Computed values

Calculations on the band of the Si-F stretch of F bonded to Si (one mode per cell) on Si(111) slab with a single F atom adsorbed on every top-layer atom (1.2 nm² cell) with r2SCAN+rVV10 (remark: not checked against measurements; this method's intensities are noisy on Si and Ge, and weak ones by twofold or more; an idealized termination) yield an IR intensity per cell from the dynamic dipole normal to the surface of 240 km/mol.
With DFT (PBEsol), we obtain for the band of the Hf-O stretch of OH bonded to Hf (mixed with the torsion of OH bonded to Hf; 3 modes per cell) on hydroxylated m-HfO2(-111) with 2.3 terminal and 2.3 bridging OH groups per nm² (1.3 nm² cell) (remark: not checked against measurements) an IR intensity per cell from the dynamic dipole normal to the surface of 57 km/mol.
Calculations on the band of the bend of GeH bonded to three Ge (2 modes per cell) at the reacting site before the step AsH3(g) + H* → AsH2* + H2(g) (at a surface Ge atom) on hydrogen-terminated Ge(111) surface (1.2 nm² cell) with rev-vdW-DF2 (remark: not checked against measurements) yield an IR intensity per cell from the dynamic dipole normal to the surface of 0.0 km/mol.
With DFT (PBEsol), we obtain for the band of the O-H stretch of hydrogen-bonded OH2 bonded to Al (the 5th highest in wavenumber of 6 such; one mode per cell) on AlN(0001), with OH on three in four of the top Al atoms and H2O on the rest (1.0 nm² cell) (remark: not checked against measurements; the slab has an unscreened polarization field; rough, from few k-points) an IR intensity per cell summed over both in-plane directions of 2500 km/mol.
With rev-vdW-DF2, we obtain for the band of the Hf-O stretch of OH bonded to Hf (the higher in wavenumber of 2 such; one mode per cell) at the reacting site after the step Hf-O-H* + SiCl4 → Hf-O-SiCl3* + HCl (earlier: HfCl4 binds at O-H and loses Cl as HCl, then H2O replaces the grafted group's Cl with OH, releasing HCl (three times)) on α-cristobalite SiO2(101) surface with 4.9 single silanol groups per nm² (1.6 nm² cell) (remark: not checked against measurements; the product may have lower forms) an IR intensity per cell from the dynamic dipole normal to the surface of 11 km/mol.
Calculations on the band of the scissor of CH2 bonded to C and Si (one mode per cell) at the reacting site after the step N-H* + Si(nPr)Cl3 → N-Si(nPr)Cl2* + HCl on β-Si3N4(0001) surface terminated with 6.0 NH2 and 6.0 NH per nm² (1.5 nm² cell) with DFT (PBEsol) (remark: not checked against measurements; the product may have lower forms; rough, from few k-points) yield an IR intensity per cell summed over both in-plane directions of 0.5 km/mol.
Calculations on the band of the Si-H stretch of SiH bonded to three Ge (mixed with the Si-H stretch of SiH bonded to two Ge and Si; one mode per cell) on dimerized 2×1 (100) surface of Si0.5Ge0.5 with one hydrogen atom chemisorbed on each dimer atom (1.2 nm² cell) with DFT (PBEsol) (remark: not checked against measurements; one random arrangement of the alloy) yield an IR intensity per cell from the dynamic dipole normal to the surface of 0.3 km/mol.
Calculations on the band of the antisymmetric C-H stretch of CH3 bonded to Si (the higher in wavenumber of 2 such; 3 modes per cell) at the reacting site after the step SiMe3(NMe2) → SiMe3* + NMe2* on clean α-Al2O3(0001) surface (1.4 nm² cell) with r2SCAN+rVV10 (remark: not checked against measurements; the product may have lower forms) yield an IR intensity per cell from the dynamic dipole normal to the surface of 0.5 km/mol.
Calculations on the band of the symmetric Hf-Cl stretch of Cl bonded to Hf (mixed with the motion of the slab's own bonds; one mode per cell) at the reacting site after the step O-H* + HfCl4 → O-HfCl3* + HCl on hydroxylated MgO(111), with 13.1 bridging OH per nm² (0.9 nm² cell) with DFT (PBEsol) (remark: not checked against measurements; the product may have lower forms; less sure, as it couples to atoms that were held; rough, from few k-points) yield an IR intensity per cell summed over both in-plane directions of 48 km/mol.
Calculations on the band of the bend of SiH bonded to three C (8 modes per cell) at the reacting site after the step Si-H* + HfCl4 → Si-HfCl3* + HCl on H-passivated 4H-SiC(0001) with one H per top-layer Si atom (1.0 nm² cell) with DFT (PBEsol) (remark: not checked against measurements; the product may have lower forms; less sure, as it couples to atoms that were held) yield an IR intensity per cell from the dynamic dipole normal to the surface of 18 km/mol.
Calculations on the band of the Ga-O stretch of OH bonded to Ga (one mode per cell) at the reacting site after the step H2O(g) → OH* + H* (at two bonded surface atoms (bare Ga and bare N)) on clean GaN(10-10) (1.3 nm² cell) with rev-vdW-DF2 (remark: not checked against measurements; the product may have lower forms) yield an IR intensity per cell from the dynamic dipole normal to the surface of 27 km/mol.
With r2SCAN+rVV10, we obtain for the band of the Mo-O stretch of O bonded to Mo (one mode per cell) at the reacting site after the step MoOCl4 → MoOCl3* + Cl* on Al(111) with no preadsorbed species (1.1 nm² cell) (remark: not checked against measurements; the product may have lower forms) an IR intensity per cell from the dynamic dipole normal to the surface of 42 km/mol.